Relaxed structures from a DFT study of CNH adsorbed on Al/Cu-terminated η2-CuAl(001) (axes b < c < a)

They can include metastable forms and reference structures, such as a clean host or a free molecule. Learned potentials proposed many of the starting structures, and made any amorphous part.

A slab (Al60CCu55HN), relaxed in rev-vdW-DF2 with the first 80 atoms held:
118
Lattice="11.861 0 0 -5.7262 10.3872 0 0 0 27.5" pbc="T T F"
Al 3.222 1.439 6
Cu 5.719 1.651 6.026
Al -0.295 3.516 6
Cu 2.202 3.728 6.026
Al 8.048 5.594 6
Cu -1.315 5.806 6.026
Al 4.531 7.671 6
Cu 7.028 7.883 6.026
Al 1.013 9.749 6
Cu 3.511 9.961 6.026
Al 8.217 1.863 6.053
Al 4.699 3.94 6.053
Al 1.182 6.018 6.053
Al -2.335 8.095 6.053
Al 6.008 10.173 6.053
Cu 1.074 1.818 7.314
Cu 9.417 3.895 7.314
Cu 5.9 5.973 7.314
Cu 2.382 8.05 7.314
Cu -1.135 10.128 7.314
Cu 10.333 1.429 7.399
Cu 6.815 3.507 7.399
Cu 3.298 5.584 7.399
Cu -0.219 7.662 7.399
Cu -3.737 9.739 7.399
Al 5.745 1.694 8.638
Al 2.228 3.772 8.638
Al -1.29 5.849 8.638
Al 7.054 7.926 8.638
Al 3.536 10.004 8.638
Al 2.954 0.985 8.86
Al -0.563 3.063 8.86
Al 7.78 5.14 8.86
Al 4.263 7.217 8.86
Al 0.745 9.295 8.86
Al 0.163 0.276 9.083
Al 8.507 2.353 9.083
Al 4.989 4.431 9.083
Al 1.472 6.508 9.083
Al -2.046 8.586 9.083
Cu 7.436 0.541 10.321
Cu 3.919 2.618 10.321
Cu 0.401 4.696 10.321
Cu -3.116 6.773 10.321
Cu 5.227 8.851 10.321
Cu 4.834 0.152 10.406
Cu 1.317 2.229 10.406
Cu -2.201 4.307 10.406
Cu 6.143 6.384 10.406
Cu 2.625 8.462 10.406
Al 9.552 0.107 11.668
Cu 0.189 0.319 11.694
Al 2.686 0.531 11.72
Al 6.035 2.185 11.668
Cu 8.532 2.397 11.694
Al -0.832 2.608 11.72
Al 2.517 4.262 11.668
Cu 5.015 4.474 11.694
Al 7.512 4.686 11.72
Al -1 6.34 11.668
Cu 1.497 6.551 11.694
Al 3.995 6.763 11.72
Al -4.518 8.417 11.668
Cu -2.02 8.629 11.694
Al 0.477 8.841 11.72
Cu 7.404 0.486 12.982
Cu 3.886 2.564 12.982
Cu 0.369 4.641 12.982
Cu -3.148 6.718 12.982
Cu 5.195 8.796 12.982
Cu 4.802 0.097 13.067
Cu 1.284 2.175 13.067
Cu -2.233 4.252 13.067
Cu 6.111 6.33 13.067
Cu 2.593 8.407 13.067
Al 0.214 0.362 14.305
Al 8.557 2.44 14.305
Al 5.04 4.517 14.305
Al 1.523 6.595 14.305
Al -1.995 8.672 14.305
Al 2.243 3.867 14.505
Al -1.239 5.926 14.521
Al 7.08 7.999 14.525
Al 3.579 10.072 14.526
Al 5.768 1.697 14.565
Al 2.931 1.013 14.716
Al 7.834 5.213 14.741
Al -0.539 3.103 14.753
Al 4.289 7.252 14.775
Al 0.796 9.317 14.766
Cu 6.753 3.38 15.906
Cu 4.109 2.984 15.961
Cu 7.652 0.968 16.137
Cu 10.211 1.289 16.094
Cu 3.239 5.4 16.129
Cu -0.324 7.541 16.099
Cu -3.835 9.593 16.077
Cu 0.645 5.138 16.183
Cu -2.891 7.19 16.176
Cu 5.453 9.259 16.194
Al 0.562 0.985 17.113
Al 1.881 7.237 17.117
Al -1.634 9.344 17.139
Cu 3.039 1.155 17.228
Cu -0.519 3.215 17.265
Al 1.986 3.371 17.274
Cu 7.794 5.334 17.314
Al -1.573 5.418 17.268
Cu 4.368 7.26 17.31
Al 6.786 7.519 17.305
Cu 0.797 9.545 17.297
Al 3.281 9.595 17.299
Al 5.517 1.576 17.536
Al 8.904 2.892 17.486
Al 5.311 4.799 17.49
C 7.156 3.584 17.958
N 5.893 3.216 18.62
H 5.96 3.219 19.647

A slab (Al60CCu55HN), relaxed in rev-vdW-DF2 with the first 80 atoms held:
118
Lattice="11.861 0 0 -5.7262 10.3872 0 0 0 27.5" pbc="T T F"
Al 3.222 1.439 6
Cu 5.719 1.651 6.026
Al -0.295 3.516 6
Cu 2.202 3.728 6.026
Al 8.048 5.594 6
Cu -1.315 5.806 6.026
Al 4.531 7.671 6
Cu 7.028 7.883 6.026
Al 1.013 9.749 6
Cu 3.511 9.961 6.026
Al 8.217 1.863 6.053
Al 4.699 3.94 6.053
Al 1.182 6.018 6.053
Al -2.335 8.095 6.053
Al 6.008 10.173 6.053
Cu 1.074 1.818 7.314
Cu 9.417 3.895 7.314
Cu 5.9 5.973 7.314
Cu 2.382 8.05 7.314
Cu -1.135 10.128 7.314
Cu 10.333 1.429 7.399
Cu 6.815 3.507 7.399
Cu 3.298 5.584 7.399
Cu -0.219 7.662 7.399
Cu -3.737 9.739 7.399
Al 5.745 1.694 8.638
Al 2.228 3.772 8.638
Al -1.29 5.849 8.638
Al 7.054 7.926 8.638
Al 3.536 10.004 8.638
Al 2.954 0.985 8.86
Al -0.563 3.063 8.86
Al 7.78 5.14 8.86
Al 4.263 7.217 8.86
Al 0.745 9.295 8.86
Al 0.163 0.276 9.083
Al 8.507 2.353 9.083
Al 4.989 4.431 9.083
Al 1.472 6.508 9.083
Al -2.046 8.586 9.083
Cu 7.436 0.541 10.321
Cu 3.919 2.618 10.321
Cu 0.401 4.696 10.321
Cu -3.116 6.773 10.321
Cu 5.227 8.851 10.321
Cu 4.834 0.152 10.406
Cu 1.317 2.229 10.406
Cu -2.201 4.307 10.406
Cu 6.143 6.384 10.406
Cu 2.625 8.462 10.406
Al 9.552 0.107 11.668
Cu 0.189 0.319 11.694
Al 2.686 0.531 11.72
Al 6.035 2.185 11.668
Cu 8.532 2.397 11.694
Al -0.832 2.608 11.72
Al 2.517 4.262 11.668
Cu 5.015 4.474 11.694
Al 7.512 4.686 11.72
Al -1 6.34 11.668
Cu 1.497 6.551 11.694
Al 3.995 6.763 11.72
Al -4.518 8.417 11.668
Cu -2.02 8.629 11.694
Al 0.477 8.841 11.72
Cu 7.404 0.486 12.982
Cu 3.886 2.564 12.982
Cu 0.369 4.641 12.982
Cu -3.148 6.718 12.982
Cu 5.195 8.796 12.982
Cu 4.802 0.097 13.067
Cu 1.284 2.175 13.067
Cu -2.233 4.252 13.067
Cu 6.111 6.33 13.067
Cu 2.593 8.407 13.067
Al 0.214 0.362 14.305
Al 8.557 2.44 14.305
Al 5.04 4.517 14.305
Al 1.523 6.595 14.305
Al -1.995 8.672 14.305
Al 2.234 3.863 14.498
Al -1.241 5.924 14.521
Al 7.091 8.001 14.525
Al 3.592 10.066 14.524
Al 5.763 1.681 14.578
Al 2.927 1.006 14.714
Al 0.804 9.312 14.75
Al -0.545 3.11 14.752
Al 7.822 5.2 14.793
Al 4.297 7.251 14.754
Cu 4.081 2.976 15.922
Cu 6.719 3.378 15.957
Cu 7.695 0.958 16.099
Cu 10.258 1.275 16.091
Cu 3.233 5.417 16.088
Cu -0.308 7.535 16.087
Cu -3.811 9.585 16.09
Cu 0.673 5.13 16.16
Cu -2.863 7.193 16.188
Cu 5.493 9.257 16.19
Al 0.611 0.995 17.12
Al 1.891 7.243 17.109
Al -1.601 9.344 17.134
Cu 3.096 1.159 17.236
Cu -0.475 3.212 17.263
Al 2.039 3.394 17.292
Cu 7.9 5.27 17.336
Al -1.503 5.423 17.262
Cu 4.349 7.317 17.275
Al 6.783 7.436 17.279
Cu 0.827 9.532 17.263
Al 3.309 9.618 17.302
Al 8.916 2.925 17.37
Al 5.6 1.577 17.528
Al 5.217 4.927 17.487
C 6.332 3.387 18.097
N 7.672 3.595 18.623
H 7.735 3.818 19.621

A slab (Al60CCu55HN), relaxed in rev-vdW-DF2 with the first 80 atoms held:
118
Lattice="11.861 0 0 -5.7262 10.3872 0 0 0 27.5" pbc="T T F"
Al 3.222 1.439 6
Cu 5.719 1.651 6.026
Al -0.295 3.516 6
Cu 2.202 3.728 6.026
Al 8.048 5.594 6
Cu -1.315 5.806 6.026
Al 4.531 7.671 6
Cu 7.028 7.883 6.026
Al 1.013 9.749 6
Cu 3.511 9.961 6.026
Al 8.217 1.863 6.053
Al 4.699 3.94 6.053
Al 1.182 6.018 6.053
Al -2.335 8.095 6.053
Al 6.008 10.173 6.053
Cu 1.074 1.818 7.314
Cu 9.417 3.895 7.314
Cu 5.9 5.973 7.314
Cu 2.382 8.05 7.314
Cu -1.135 10.128 7.314
Cu 10.333 1.429 7.399
Cu 6.815 3.507 7.399
Cu 3.298 5.584 7.399
Cu -0.219 7.662 7.399
Cu -3.737 9.739 7.399
Al 5.745 1.694 8.638
Al 2.228 3.772 8.638
Al -1.29 5.849 8.638
Al 7.054 7.926 8.638
Al 3.536 10.004 8.638
Al 2.954 0.985 8.86
Al -0.563 3.063 8.86
Al 7.78 5.14 8.86
Al 4.263 7.217 8.86
Al 0.745 9.295 8.86
Al 0.163 0.276 9.083
Al 8.507 2.353 9.083
Al 4.989 4.431 9.083
Al 1.472 6.508 9.083
Al -2.046 8.586 9.083
Cu 7.436 0.541 10.321
Cu 3.919 2.618 10.321
Cu 0.401 4.696 10.321
Cu -3.116 6.773 10.321
Cu 5.227 8.851 10.321
Cu 4.834 0.152 10.406
Cu 1.317 2.229 10.406
Cu -2.201 4.307 10.406
Cu 6.143 6.384 10.406
Cu 2.625 8.462 10.406
Al 9.552 0.107 11.668
Cu 0.189 0.319 11.694
Al 2.686 0.531 11.72
Al 6.035 2.185 11.668
Cu 8.532 2.397 11.694
Al -0.832 2.608 11.72
Al 2.517 4.262 11.668
Cu 5.015 4.474 11.694
Al 7.512 4.686 11.72
Al -1 6.34 11.668
Cu 1.497 6.551 11.694
Al 3.995 6.763 11.72
Al -4.518 8.417 11.668
Cu -2.02 8.629 11.694
Al 0.477 8.841 11.72
Cu 7.404 0.486 12.982
Cu 3.886 2.564 12.982
Cu 0.369 4.641 12.982
Cu -3.148 6.718 12.982
Cu 5.195 8.796 12.982
Cu 4.802 0.097 13.067
Cu 1.284 2.175 13.067
Cu -2.233 4.252 13.067
Cu 6.111 6.33 13.067
Cu 2.593 8.407 13.067
Al 0.214 0.362 14.305
Al 8.557 2.44 14.305
Al 5.04 4.517 14.305
Al 1.523 6.595 14.305
Al -1.995 8.672 14.305
Al 5.789 1.776 14.532
Al 7.109 8.012 14.522
Al 3.577 10.069 14.538
Al 2.27 3.781 14.59
Al -1.313 5.886 14.6
Al -0.554 3.071 14.691
Al 3.022 1.022 14.77
Al 7.772 5.224 14.771
Al 4.301 7.269 14.757
Al 0.778 9.349 14.761
Cu 0.636 5.086 15.97
Cu 10.264 1.287 16.055
Cu 6.75 3.379 16.077
Cu 3.223 5.444 16.062
Cu -0.289 7.51 16.085
Cu -3.805 9.612 16.08
Cu 7.705 0.998 16.191
Cu -2.814 7.229 16.239
Cu 5.511 9.293 16.186
Cu 4.177 3.095 16.251
Al 1.935 7.269 17.047
Al 0.617 1.018 17.133
Al 8.97 3.109 17.111
Al 5.451 5.166 17.124
Al -1.604 9.337 17.122
Cu -0.446 3.186 17.163
Cu 3.041 1.19 17.295
Al 5.52 1.33 17.317
Cu 7.946 5.302 17.295
Cu 4.38 7.378 17.264
Al 6.858 7.541 17.312
Cu 0.849 9.468 17.265
Al 3.335 9.644 17.318
Al 2.051 3.479 17.584
Al -1.455 5.576 17.628
C 0.066 4.587 18.424
N 1.263 4.533 18.999
H 1.551 5.275 19.65

A slab (Al60CCu55HN), relaxed in rev-vdW-DF2 with the first 80 atoms held:
118
Lattice="11.861 0 0 -5.7262 10.3872 0 0 0 27.5" pbc="T T F"
Al 3.222 1.439 6
Cu 5.719 1.651 6.026
Al -0.295 3.516 6
Cu 2.202 3.728 6.026
Al 8.048 5.594 6
Cu -1.315 5.806 6.026
Al 4.531 7.671 6
Cu 7.028 7.883 6.026
Al 1.013 9.749 6
Cu 3.511 9.961 6.026
Al 8.217 1.863 6.053
Al 4.699 3.94 6.053
Al 1.182 6.018 6.053
Al -2.335 8.095 6.053
Al 6.008 10.173 6.053
Cu 1.074 1.818 7.314
Cu 9.417 3.895 7.314
Cu 5.9 5.973 7.314
Cu 2.382 8.05 7.314
Cu -1.135 10.128 7.314
Cu 10.333 1.429 7.399
Cu 6.815 3.507 7.399
Cu 3.298 5.584 7.399
Cu -0.219 7.662 7.399
Cu -3.737 9.739 7.399
Al 5.745 1.694 8.638
Al 2.228 3.772 8.638
Al -1.29 5.849 8.638
Al 7.054 7.926 8.638
Al 3.536 10.004 8.638
Al 2.954 0.985 8.86
Al -0.563 3.063 8.86
Al 7.78 5.14 8.86
Al 4.263 7.217 8.86
Al 0.745 9.295 8.86
Al 0.163 0.276 9.083
Al 8.507 2.353 9.083
Al 4.989 4.431 9.083
Al 1.472 6.508 9.083
Al -2.046 8.586 9.083
Cu 7.436 0.541 10.321
Cu 3.919 2.618 10.321
Cu 0.401 4.696 10.321
Cu -3.116 6.773 10.321
Cu 5.227 8.851 10.321
Cu 4.834 0.152 10.406
Cu 1.317 2.229 10.406
Cu -2.201 4.307 10.406
Cu 6.143 6.384 10.406
Cu 2.625 8.462 10.406
Al 9.552 0.107 11.668
Cu 0.189 0.319 11.694
Al 2.686 0.531 11.72
Al 6.035 2.185 11.668
Cu 8.532 2.397 11.694
Al -0.832 2.608 11.72
Al 2.517 4.262 11.668
Cu 5.015 4.474 11.694
Al 7.512 4.686 11.72
Al -1 6.34 11.668
Cu 1.497 6.551 11.694
Al 3.995 6.763 11.72
Al -4.518 8.417 11.668
Cu -2.02 8.629 11.694
Al 0.477 8.841 11.72
Cu 7.404 0.486 12.982
Cu 3.886 2.564 12.982
Cu 0.369 4.641 12.982
Cu -3.148 6.718 12.982
Cu 5.195 8.796 12.982
Cu 4.802 0.097 13.067
Cu 1.284 2.175 13.067
Cu -2.233 4.252 13.067
Cu 6.111 6.33 13.067
Cu 2.593 8.407 13.067
Al 0.214 0.362 14.305
Al 8.557 2.44 14.305
Al 5.04 4.517 14.305
Al 1.523 6.595 14.305
Al -1.995 8.672 14.305
Al 5.805 1.769 14.518
Al -1.255 5.919 14.52
Al 7.084 7.979 14.539
Al 3.568 10.057 14.542
Al 2.244 3.832 14.587
Al 2.992 0.997 14.718
Al -0.574 3.116 14.728
Al 7.806 5.177 14.742
Al 4.284 7.232 14.743
Al 0.764 9.352 14.756
Cu 4.14 2.986 16.041
Cu 10.236 1.309 16.064
Cu 6.672 3.413 16.11
Cu 0.659 5.111 16.132
Cu -0.299 7.518 16.068
Cu 5.492 9.324 16.147
Cu -3.821 9.599 16.065
Cu 7.677 0.994 16.169
Cu 3.289 5.395 16.235
Cu -2.857 7.211 16.167
Al 8.888 3.075 17.12
Al 1.914 7.262 17.076
Al -1.622 9.299 17.123
Al 0.557 0.967 17.156
Cu 3.029 1.124 17.222
Cu -0.518 3.222 17.248
Cu 7.901 5.309 17.25
Cu 4.379 7.455 17.194
Al 5.494 1.33 17.305
Al -1.493 5.474 17.309
Al 6.825 7.557 17.294
Cu 0.83 9.467 17.258
Al 3.31 9.662 17.318
Al 1.897 3.338 17.477
Al 5.474 5.163 17.48
C 3.36 4.422 18.118
N 4.364 4.637 18.933
H 4.385 4.168 19.846
